Relaxed structures from a DFT study of H2 adsorbed on Si-terminated NiSi2(111) precovered with 7.8 H per nm²

They can include metastable forms and reference structures, such as a clean host or a free molecule. Learned potentials proposed many of the starting structures, and made any amorphous part.

A slab (H11Ni36Si72), relaxed in rev-vdW-DF2 with the first 54 atoms held:
119
Lattice="11.5344 0 0 -5.7672 9.9891 0 0 0 27.5" pbc="T T F"
Si 0 2.22 6
Si 3.845 2.22 6
Si 7.69 2.22 6
Si -1.922 5.55 6
Si 1.922 5.55 6
Si 5.767 5.55 6
Si -3.845 8.879 6
Si 0 8.879 6
Si 3.845 8.879 6
Ni 1.922 1.11 6.785
Ni 5.767 1.11 6.785
Ni 9.612 1.11 6.785
Ni 0 4.44 6.785
Ni 3.845 4.44 6.785
Ni 7.69 4.44 6.785
Ni -1.922 7.769 6.785
Ni 1.922 7.769 6.785
Ni 5.767 7.769 6.785
Si 0 0 7.57
Si 3.845 0 7.57
Si 7.69 0 7.57
Si -1.922 3.33 7.57
Si 1.922 3.33 7.57
Si 5.767 3.33 7.57
Si -3.845 6.659 7.57
Si 0 6.659 7.57
Si 3.845 6.659 7.57
Si 1.922 1.11 9.139
Si 5.767 1.11 9.139
Si 9.612 1.11 9.139
Si 0 4.44 9.139
Si 3.845 4.44 9.139
Si 7.69 4.44 9.139
Si -1.922 7.769 9.139
Si 1.922 7.769 9.139
Si 5.767 7.769 9.139
Ni 0 0 9.924
Ni 3.845 0 9.924
Ni 7.69 0 9.924
Ni -1.922 3.33 9.924
Ni 1.922 3.33 9.924
Ni 5.767 3.33 9.924
Ni -3.845 6.659 9.924
Ni 0 6.659 9.924
Ni 3.845 6.659 9.924
Si 0 2.22 10.709
Si 3.845 2.22 10.709
Si 7.69 2.22 10.709
Si -1.922 5.55 10.709
Si 1.922 5.55 10.709
Si 5.767 5.55 10.709
Si -3.845 8.879 10.709
Si 0 8.879 10.709
Si 3.845 8.879 10.709
Si -1.897 3.315 12.293
Si 1.948 3.315 12.293
Si 5.793 3.315 12.293
Si -3.819 6.645 12.293
Si 0.026 6.645 12.293
Si 3.87 6.645 12.293
Si -5.742 9.974 12.293
Si -1.897 9.975 12.293
Si 1.948 9.975 12.293
Ni 0.027 2.204 13.037
Ni 3.873 2.204 13.037
Ni 7.717 2.204 13.037
Ni -1.895 5.534 13.037
Ni 1.95 5.534 13.037
Ni 5.795 5.534 13.037
Ni -3.817 8.864 13.037
Ni 0.027 8.864 13.037
Ni 3.872 8.864 13.037
Si 1.951 1.093 13.788
Si 5.796 1.093 13.792
Si 9.641 1.093 13.788
Si 0.029 4.423 13.789
Si 3.874 4.423 13.788
Si 7.719 4.423 13.788
Si -1.893 7.753 13.788
Si 1.951 7.753 13.789
Si 5.796 7.753 13.789
Si 0.043 2.195 15.503
Si 3.888 2.195 15.504
Si 7.733 2.195 15.504
Si -1.879 5.525 15.503
Si 1.966 5.525 15.503
Si 5.811 5.525 15.503
Si -3.801 8.854 15.503
Si 0.043 8.855 15.504
Si 3.888 8.854 15.503
Ni 1.965 1.086 16.029
Ni 5.81 1.086 16.035
Ni 9.655 1.085 16.029
Ni 0.043 4.415 16.03
Ni 3.888 4.415 16.029
Ni 7.733 4.415 16.029
Ni -1.879 7.744 16.029
Ni 1.965 7.745 16.029
Ni 5.81 7.745 16.03
Si -1.879 3.305 16.893
Si 1.966 3.305 16.893
Si 5.811 3.307 16.893
Si -3.801 6.634 16.893
Si 0.044 6.635 16.893
Si 3.889 6.634 16.893
Si -5.723 9.964 16.893
Si -1.88 9.963 16.893
Si 1.968 9.963 16.893
H -1.893 3.312 18.397
H 1.954 3.312 18.397
H 5.798 3.327 18.396
H -3.814 6.642 18.397
H 0.03 6.643 18.397
H 3.875 6.642 18.397
H -5.737 9.972 18.397
H -1.904 9.965 18.396
H 1.964 9.966 18.397
H 5.874 1.098 20.013
H 5.688 1.134 20.739

A slab (H11Ni36Si72), relaxed in rev-vdW-DF2 with the first 54 atoms held:
119
Lattice="11.5344 0 0 -5.7672 9.9891 0 0 0 27.5" pbc="T T F"
Si 0 2.22 6
Si 3.845 2.22 6
Si 7.69 2.22 6
Si -1.922 5.55 6
Si 1.922 5.55 6
Si 5.767 5.55 6
Si -3.845 8.879 6
Si 0 8.879 6
Si 3.845 8.879 6
Ni 1.922 1.11 6.785
Ni 5.767 1.11 6.785
Ni 9.612 1.11 6.785
Ni 0 4.44 6.785
Ni 3.845 4.44 6.785
Ni 7.69 4.44 6.785
Ni -1.922 7.769 6.785
Ni 1.922 7.769 6.785
Ni 5.767 7.769 6.785
Si 0 0 7.57
Si 3.845 0 7.57
Si 7.69 0 7.57
Si -1.922 3.33 7.57
Si 1.922 3.33 7.57
Si 5.767 3.33 7.57
Si -3.845 6.659 7.57
Si 0 6.659 7.57
Si 3.845 6.659 7.57
Si 1.922 1.11 9.139
Si 5.767 1.11 9.139
Si 9.612 1.11 9.139
Si 0 4.44 9.139
Si 3.845 4.44 9.139
Si 7.69 4.44 9.139
Si -1.922 7.769 9.139
Si 1.922 7.769 9.139
Si 5.767 7.769 9.139
Ni 0 0 9.924
Ni 3.845 0 9.924
Ni 7.69 0 9.924
Ni -1.922 3.33 9.924
Ni 1.922 3.33 9.924
Ni 5.767 3.33 9.924
Ni -3.845 6.659 9.924
Ni 0 6.659 9.924
Ni 3.845 6.659 9.924
Si 0 2.22 10.709
Si 3.845 2.22 10.709
Si 7.69 2.22 10.709
Si -1.922 5.55 10.709
Si 1.922 5.55 10.709
Si 5.767 5.55 10.709
Si -3.845 8.879 10.709
Si 0 8.879 10.709
Si 3.845 8.879 10.709
Si -1.897 3.315 12.293
Si 1.948 3.315 12.293
Si 5.793 3.315 12.293
Si -3.819 6.644 12.293
Si 0.025 6.645 12.293
Si 3.87 6.644 12.293
Si -5.742 9.974 12.293
Si -1.897 9.974 12.293
Si 1.948 9.974 12.293
Ni 0.027 2.204 13.037
Ni 3.872 2.204 13.037
Ni 7.716 2.204 13.037
Ni -1.895 5.534 13.037
Ni 1.95 5.534 13.037
Ni 5.794 5.534 13.037
Ni -3.818 8.863 13.037
Ni 0.027 8.864 13.037
Ni 3.872 8.863 13.037
Si 1.951 1.093 13.788
Si 5.796 1.093 13.792
Si 9.641 1.093 13.789
Si 0.029 4.423 13.789
Si 3.874 4.423 13.788
Si 7.718 4.423 13.789
Si -1.893 7.753 13.788
Si 1.951 7.753 13.789
Si 5.796 7.753 13.789
Si 0.043 2.195 15.503
Si 3.888 2.195 15.504
Si 7.732 2.194 15.504
Si -1.879 5.524 15.503
Si 1.965 5.524 15.503
Si 5.81 5.524 15.503
Si -3.802 8.854 15.503
Si 0.043 8.854 15.504
Si 3.888 8.854 15.503
Ni 1.965 1.085 16.029
Ni 5.81 1.085 16.034
Ni 9.655 1.085 16.029
Ni 0.043 4.415 16.03
Ni 3.887 4.415 16.029
Ni 7.733 4.415 16.029
Ni -1.879 7.744 16.029
Ni 1.965 7.744 16.029
Ni 5.81 7.744 16.03
Si -1.879 3.304 16.893
Si 1.966 3.304 16.893
Si 5.811 3.306 16.893
Si -3.801 6.634 16.893
Si 0.044 6.634 16.893
Si 3.888 6.634 16.893
Si -5.724 9.964 16.893
Si -1.88 9.963 16.893
Si 1.967 9.963 16.894
H -1.893 3.311 18.397
H 1.954 3.311 18.397
H 5.797 3.325 18.397
H -3.814 6.641 18.397
H 0.03 6.643 18.397
H 3.874 6.641 18.397
H -5.737 9.972 18.397
H -1.905 9.964 18.396
H 1.963 9.965 18.397
H 5.766 1.079 20.019
H 5.774 1.088 20.77

A slab (H11Ni36Si72), relaxed in rev-vdW-DF2 with the first 54 atoms held:
119
Lattice="11.5344 0 0 -5.7672 9.9891 0 0 0 27.5" pbc="T T F"
Si 0 2.22 6
Si 3.845 2.22 6
Si 7.69 2.22 6
Si -1.922 5.55 6
Si 1.922 5.55 6
Si 5.767 5.55 6
Si -3.845 8.879 6
Si 0 8.879 6
Si 3.845 8.879 6
Ni 1.922 1.11 6.785
Ni 5.767 1.11 6.785
Ni 9.612 1.11 6.785
Ni 0 4.44 6.785
Ni 3.845 4.44 6.785
Ni 7.69 4.44 6.785
Ni -1.922 7.769 6.785
Ni 1.922 7.769 6.785
Ni 5.767 7.769 6.785
Si 0 0 7.57
Si 3.845 0 7.57
Si 7.69 0 7.57
Si -1.922 3.33 7.57
Si 1.922 3.33 7.57
Si 5.767 3.33 7.57
Si -3.845 6.659 7.57
Si 0 6.659 7.57
Si 3.845 6.659 7.57
Si 1.922 1.11 9.139
Si 5.767 1.11 9.139
Si 9.612 1.11 9.139
Si 0 4.44 9.139
Si 3.845 4.44 9.139
Si 7.69 4.44 9.139
Si -1.922 7.769 9.139
Si 1.922 7.769 9.139
Si 5.767 7.769 9.139
Ni 0 0 9.924
Ni 3.845 0 9.924
Ni 7.69 0 9.924
Ni -1.922 3.33 9.924
Ni 1.922 3.33 9.924
Ni 5.767 3.33 9.924
Ni -3.845 6.659 9.924
Ni 0 6.659 9.924
Ni 3.845 6.659 9.924
Si 0 2.22 10.709
Si 3.845 2.22 10.709
Si 7.69 2.22 10.709
Si -1.922 5.55 10.709
Si 1.922 5.55 10.709
Si 5.767 5.55 10.709
Si -3.845 8.879 10.709
Si 0 8.879 10.709
Si 3.845 8.879 10.709
Si -1.892 3.314 12.284
Si 1.956 3.314 12.288
Si 5.802 3.309 12.27
Si -3.822 6.638 12.292
Si 0.033 6.64 12.304
Si 3.875 6.638 12.288
Si -5.738 9.972 12.291
Si -1.893 9.98 12.292
Si 1.951 9.97 12.284
Ni 0.033 2.202 13.037
Ni 3.888 2.218 13.041
Ni 7.725 2.199 13.016
Ni 5.79 5.513 13.041
Ni -3.815 8.862 13.037
Ni 3.877 8.859 13.037
Ni -1.905 5.526 13.051
Ni 1.973 5.52 13.072
Ni 0.029 8.876 13.051
Si 1.964 1.094 13.784
Si 5.807 1.104 13.823
Si 9.646 1.09 13.789
Si 0.029 4.418 13.775
Si 7.715 4.408 13.823
Si 5.801 7.741 13.784
Si -1.892 7.752 13.782
Si 1.956 7.754 13.775
Si 3.889 4.414 13.869
Si 3.902 2.192 15.449
Si 7.77 2.173 15.418
Si 5.819 5.513 15.449
Si 0.045 2.185 15.496
Si -1.895 5.513 15.513
Si 1.979 5.516 15.53
Si -3.801 8.853 15.504
Si 0.046 8.873 15.512
Si 3.897 8.856 15.496
Ni 1.981 1.087 16.025
Ni 9.67 1.076 16.035
Ni 0.038 4.412 16.013
Ni -1.878 7.743 16.023
Ni 1.965 7.749 16.012
Ni 5.816 7.729 16.025
Ni 5.821 1.119 16.091
Ni 7.708 4.388 16.091
Ni 3.906 4.404 16.183
Si -1.869 3.288 16.902
Si 1.922 3.282 16.893
Si 5.887 3.26 16.941
Si -3.798 6.637 16.899
Si 0.041 6.635 16.863
Si 3.885 6.683 16.893
Si -5.709 9.955 16.905
Si -1.88 9.959 16.899
Si 1.985 9.962 16.901
H 4.549 4.033 17.641
H -1.807 3.336 18.404
H 1.878 3.32 18.396
H 0.05 6.63 18.366
H -3.773 6.658 18.402
H 3.83 6.702 18.395
H -5.698 9.949 18.409
H -1.885 9.927 18.402
H 1.974 9.883 18.403
H 7.202 2.461 19.843
H 7.561 2.251 20.469
